Calculated properties

1. tetragonal Cu2Cd3O4Cl2 (I4/mmm, No. 139): r²SCAN net spin moment 0.0 μB/atom
2. α-Sr2CrO4 (I4/mmm): r²SCAN+rVV10 K0 148 GPa
3. tetragonal ordered In0.5Al0.5P (I-42d, No. 122): r²SCAN atomic volume 23 Å3/atom
4. tetragonal NaRu2P2 (I4/mmm, No. 139): the RPA on formation and cohesion (on PBEsol's orbitals) RPA atomization energy per atom 4.70 eV/atom, formation energy from exact exchange plus RPA correlation (EXX+RPA) -0.56 eV/atom
5. orthorhombic KO2 (Immm, No. 71): HSE06 maximum on-site magnetic moment 0.31 Bohr magnetons, spontaneous magnetization 0.00 T, energy advantage of parallel spin alignment over the best alternative arrangement -1 meV per magnetic atom
6. CaLa2P2 (I4/mmm): r²SCAN formation enthalpy -1.4 eV/atom
7. rhombohedral PbCdS2 (R-3m, No. 166): HSE06 with spin-orbit coupling Eg,dir − Eg (HSE06+SOC) 0.13 eV, HSE06 band gap reduction due to spin-orbit coupling 0.15 eV
8. RbNaCo2O4 (I-4): r²SCAN formation enthalpy -1.4 eV/atom
9. rhombohedral Na2Ti3Br8 (R3m, No. 160): r²SCAN+rVV10 maximum on-site magnetic moment 1.43 Bohr magnetons, spontaneous magnetization 0.00 T, energy advantage of parallel spin alignment over the best alternative arrangement -136 meV per magnetic atom
10. tetragonal Zr4SiTe2 (I4/mcm, No. 140): GGA-PBE net spin moment 0.0 μB/atom
11. monoclinic LuPaIr2 (P21/c, No. 14): r²SCAN atomic volume 20 Å3/atom
12. trigonal CsBe2F5 (P321, No. 150): HSE06 formation enthalpy -3.3 eV/atom